DFT results

| compound | case | theory | remark | +2/+1 CTL referenced to the VBM of amorphous InGaZn4O7 [eV] |
|---|---|---|---|---|
| missing O atom with 2 H atoms added, near the boundary of amorphous HfO2 on amorphous InGaZn4O7 | 1.8 Å into the a-InGaZn4O7 from interface 1 | hybrid DFT (HSE06) | one site in one model; one charge is only metastable; its depth differs with its charge; this method missed its lab check | 3.67 |
| missing O atom near the interface of amorphous Al2O3 with amorphous InGaZn4O7 | 2.2 Å into the a-InGaZn4O7 from interface 1 | HISS | one site in one model; a metastable level in HSE06; the glass itself may hold the carrier; a lower structure may be missing; the same calculation in HSE06 missed its lab check | 2.85 |